Calculated properties

Compound  Space group  System  Method  Remark  Formation energy per atom [eV atom⁻¹]  lab value
NbMo  P4/nmm  4 + 4 superlattice  MACE-MPA-0 (machine-learned potential)  -  0.0  -
IrCuAl2  P4/mmm  -  DFT (r2SCAN)  -  -0.6  -
Hf2AlNbN4  I-4m2  -  vdW-DF2  doubtful: it includes the strain energy of another functional's geometry  -1.4  -
HfTiNbN3  I4mm  -  DFT (r2SCAN)  -  -1.7  -
AgBiO2  R-3m  -  DFT-LDA  doubtful: it includes the strain energy of another functional's geometry  -0.8  -
RuRhAl2  P4/mmm  1 + 1 superlattice  DFT (PBE)  -  -0.9  -
Ca3GeP  Pm-3m  -  DFT (PBEsol)  -  -0.6  -
TaNbAl6  Cmmm  -  DFT (PBE)  -  -0.4  -
VWCN  R3m  -  RPBE  -  -0.3  -
ZrWGe2  P-6m2  -  optB88-vdW  doubtful: it includes the strain energy of another functional's geometry  0.1  -
HfWC  P3m1  -  DFT (r2SCAN)  -  -0.5  -
boron nitride  Fmm2  -  rev-vdW-DF2  -  -1.4  BN (hexagonal, P63/mmc): formation enthalpy -60.7 kcal/mol (298 K, combustion calorimetry)